Calculated properties

DFT (r2SCAN) run on amorphous indium gallium oxide with an atomic In:Ga ratio of 2:1, O atom (bonded to 1 In and 2 Ga; 3.57 Å from the defect) at interstitial H (charge +1; as a hydroxyl; nearest metals In at 2.3 Å, In at 2.6 Å, In at 2.7 Å, In at 2.7 Å and Ga at 3.0 Å) (remark: such values missed their lab check; a learned potential made the glass) finished: quadrupole coupling C_Q of ¹⁷O = 4.75 MHz, field-gradient asymmetry η = 0.79
HSE06 on r²SCAN geometries run on a-In–Ga–Zn–O with cation ratio In:Ga:Zn = 3:2:1, O atom (bonded to 1 In and 2 Ga; 2.63 Å from the defect) at interstitial H (charge -1; as a hydroxyl; nearest metals Ga at 2.6 Å, Ga at 2.6 Å, In at 2.6 Å, Ga at 2.6 Å and In at 2.7 Å) (remark: such values missed their lab check; a learned potential made the glass; it may ionize in a larger cell; metals trap two of the electrons, and in HSE06 such forms are almost never as stable as charge +1) finished: quadrupole coupling C_Q of ¹⁷O = 5.54 MHz
LAK on r²SCAN geometries run on amorphous-phase In2O3, O atom (bonded to 3 In; 3.48 Å from the defect) at an O vacancy holding two H (charge 0; as two H on metals; the missing O was bonded to 3 In; nearest metals In at 2.2 Å, In at 2.3 Å, In at 2.4 Å, In at 3.2 Å and In at 3.2 Å) (remark: such values missed their lab check; a learned potential made the glass; the sign means little, as η is near 1) finished: quadrupole coupling C_Q of ¹⁷O = 2.82 MHz
HSE06 on r²SCAN geometries run on amorphous-phase Ga2O3, O atom (bonded to 3 Ga; 3.05 Å from the defect) at an O vacancy holding two H (charge +2; as one H on metal and a hydroxyl; the missing O was bonded to 3 Ga; nearest metals Ga at 1.8 Å, Ga at 1.9 Å, Ga at 2.3 Å, Ga at 3.0 Å and Ga at 3.7 Å) (remark: such values missed their lab check; a learned potential made the glass) finished: quadrupole coupling C_Q of ¹⁷O = 6.42 MHz
DFT (r2SCAN) run on a-In–Ga–Zn–O with cation ratio In:Ga:Zn = 2:1:2, O atom (bonded to 2 In, 1 Ga and 1 Zn; to 2 In and 1 Ga without the defect; 3.68 Å from the defect) at interstitial H (charge -1; as a hydroxyl; nearest metals Ga at 2.3 Å, Zn at 2.4 Å, In at 2.9 Å, Zn at 3.1 Å and In at 3.3 Å) (remark: such values missed their lab check; a learned potential made the glass; the structure isn't a minimum in HSE06; metals trap two of the electrons, and in HSE06 such forms are almost never as stable as charge +1; includes a lasting rearrangement of the glass) finished: quadrupole coupling C_Q of ¹⁷O = 3.21 MHz, field-gradient asymmetry η = 0.58
LAK on r²SCAN geometries run on amorphous indium gallium oxide with an atomic In:Ga ratio of 1:5, O atom (bonded to 1 In and 3 Ga; 2.83 Å from the defect) at an O vacancy holding two H (charge +2; as one H on metal and a hydroxyl; the missing O was bonded to 3 Ga; nearest metals Ga at 1.9 Å, Ga at 2.2 Å, Ga at 2.3 Å, In at 3.5 Å and Ga at 3.7 Å) (remark: such values missed their lab check; a learned potential made the glass; the sign means little, as η is near 1) finished: quadrupole coupling C_Q of ¹⁷O = -2.51 MHz
LAK on r²SCAN geometries run on amorphous In-Ga-Zn oxide (In:Ga:Zn = 1:2:1), O atom (bonded to 1 In and 3 Ga at 1.93 to 2.26 Å), defect-free, quenched sample 6 (remark: such values missed their lab check; a learned potential made the glass) finished: quadrupole coupling C_Q of ¹⁷O = 2.07 MHz
DFT (r2SCAN) run on amorphous indium zinc oxide with an atomic In:Zn ratio of 1:1, O atom (bonded to 2 In and 2 Zn; 2.86 Å from the defect) at an O vacancy (charge 0; the missing O was bonded to 2 In and 2 Zn; nearest metals In at 1.4 Å, Zn at 1.7 Å, In at 2.6 Å, Zn at 2.7 Å and Zn at 3.0 Å) (remark: such values missed their lab check; a learned potential made the glass; it may ionize in a larger cell) finished: quadrupole coupling C_Q of ¹⁷O = -1.78 MHz, field-gradient asymmetry η = 0.69
HSE06 on r²SCAN geometries run on a-In–Ga–Zn–O with cation ratio In:Ga:Zn = 1:3:6, O atom (bonded to 2 In and 2 Zn; 3.24 Å from the defect) at an O vacancy (charge +2; the missing O was bonded to 3 In and 1 Zn; nearest metals Zn at 2.4 Å, In at 2.4 Å, In at 2.5 Å, In at 2.7 Å and In at 2.9 Å) (remark: such values missed their lab check; a learned potential made the glass; includes a lasting rearrangement of the glass) finished: quadrupole coupling C_Q of ¹⁷O = 2.71 MHz
LAK on r²SCAN geometries run on amorphous indium gallium oxide with an atomic In:Ga ratio of 1:1, O atom (bonded to 1 In and 2 Ga; 3.07 Å from the defect) at an O vacancy holding one H (charge +1; as H on metal; the missing O was bonded to 2 In and 2 Ga; nearest metals Ga at 2.1 Å, In at 2.2 Å, Ga at 2.4 Å, In at 2.9 Å and In at 3.4 Å) (remark: such values missed their lab check; a learned potential made the glass; the structure isn't a minimum in HSE06) finished: quadrupole coupling C_Q of ¹⁷O = 4.79 MHz
LAK on r²SCAN geometries run on amorphous In-Ga-Zn oxide (In:Ga:Zn = 2:3:1), O atom (bonded to 1 In and 2 Zn at 1.90 to 2.07 Å), defect-free, quenched sample 8 (remark: such values missed their lab check; a learned potential made the glass) finished: quadrupole coupling C_Q of ¹⁷O = 5.38 MHz
LAK on r²SCAN geometries run on a-In–Ga–Zn–O with cation ratio In:Ga:Zn = 1:4:1, O atom (bonded to 2 Ga and 1 Zn; to 2 Ga and 2 Zn without the defect; 3.04 Å from the defect) at an O vacancy holding one H (charge -1; as H on metal; the missing O was bonded to 1 In, 1 Ga and 1 Zn; nearest metals Zn at 2.2 Å, Ga at 2.2 Å, In at 2.5 Å, Ga at 2.8 Å and Zn at 3.1 Å) (remark: such values missed their lab check; a learned potential made the glass; it may ionize in a larger cell; metals trap two of the electrons, and in HSE06 such forms are almost never as stable as charge +1) finished: quadrupole coupling C_Q of ¹⁷O = 5.21 MHz
r²SCAN with semicore states run on amorphous indium zinc oxide with an atomic In:Zn ratio of 2:1, O atom (bonded to 4 In at 2.16 to 2.43 Å), quenched, defect-free, sample ID 3 (remark: such values missed their lab check; a learned potential made the glass) finished: quadrupole coupling C_Q of ¹⁷O = 1.84 MHz
DFT (r2SCAN) run on a-In–Ga–Zn–O with cation ratio In:Ga:Zn = 2:1:1, O atom (bonded to 2 In and 1 Ga; 3.42 Å from the defect) at an O vacancy (charge +2; the missing O was bonded to 2 In, 1 Ga and 1 Zn; nearest metals In at 2.1 Å, Ga at 2.4 Å, In at 2.7 Å, Zn at 2.7 Å and In at 3.5 Å) (remark: such values missed their lab check; a learned potential made the glass) finished: quadrupole coupling C_Q of ¹⁷O = 5.18 MHz, field-gradient asymmetry η = 0.29
HSE06 on r²SCAN geometries run on amorphous gallium zinc oxide with an atomic Ga:Zn ratio of 2:1, O atom (bonded to 1 Ga and 2 Zn; to 1 Ga and 3 Zn without the defect; 3.05 Å from the defect) at an O vacancy holding one H (charge -1; as H on metal; the missing O was bonded to 2 Ga and 2 Zn; nearest metals Ga at 1.6 Å, Ga at 2.1 Å, Zn at 2.4 Å, Zn at 3.3 Å and Zn at 3.4 Å) (remark: such values missed their lab check; a learned potential made the glass; metals trap two of the electrons; includes a lasting rearrangement of the glass) finished: quadrupole coupling C_Q of ¹⁷O = 4.26 MHz
r²SCAN with semicore states run on a-In–Ga–Zn–O with cation ratio In:Ga:Zn = 2:1:3, O atom (bonded to 1 In, 1 Ga and 2 Zn at 1.87 to 2.34 Å), quenched, defect-free, sample ID 7 (remark: such values missed their lab check; a learned potential made the glass) finished: quadrupole coupling C_Q of ¹⁷O = -1.39 MHz